{"compound": "crystalline Si3Ge (P-4m2) with 3.8×10²⁰ cm⁻³ of In impurities at 3.12% Ge-site occupancy", "system": "chemically ordered alloy, periodic neutral impurities, r2SCAN lattice of the undoped host, spin-orbit coupling neglected", "method": "r2SCAN meta-GGA", "remark": "not checked against measurements", "Fermi level below the valence band edge [eV]": 0.179, "Fermi level below the conduction band edge [eV]": 0.633}
{"compound": "GaAlAs2 (P-4m2) with Be on 12.5% of the Al sites (1.4×10²¹ cm⁻³)", "system": "ordered alloy, periodic array of neutral dopants, at the undoped r2SCAN lattice, no spin-orbit coupling", "method": "r2SCAN meta-GGA", "remark": "not checked against measurements", "Fermi level below the valence band edge [eV]": 0.286, "Fermi level below the conduction band edge [eV]": 1.675}
{"compound": "Si3Ge (P-4m2) with Tl on 6.25% of the Ge sites (7.5×10²⁰ cm⁻³)", "system": "ordered alloy, periodic array of neutral dopants, at the undoped r2SCAN lattice, no spin-orbit coupling", "method": "LAK on r²SCAN geometries", "remark": "not checked against measurements", "Fermi level below the valence band edge (undoped host with as many holes in jellium) [eV]": 0.278}
{"compound": "ZnSe (F-43m) with Na replacing 3.12% of the Zn atoms (6.9×10²⁰ cm⁻³)", "system": "without spin-orbit coupling, periodic arrangement of neutral dopant atoms, undoped bulk r2SCAN cell dimensions", "method": "HSE06 on r²SCAN geometries", "remark": "not checked against measurements", "Fermi level below the valence band edge (undoped host with as many holes in rigid bands) [eV]": 0.147, "density of states at the Fermi level (undoped host with as many holes in rigid bands) [per eV per cm³]": 7.1e+21}